DFT results

Within hybrid DFT (HSE06), CaSc7V7O32S [Fmm2] is found to have a ρ_calc of 3.69 g/cm³ and a formation energy ΔE_cp relative to the most competing phases of 19 meV/atom.
The (011) surface plane of Zn5BeP4 [Pmmn] was studied in DFT (r2SCAN), where its surface formation energy equals 0.40 J/m2.